DFT results

CoSi (F-43m); GFN1-xTB (tight binding); energy relative to the P213 structure: 491.4 meV/atom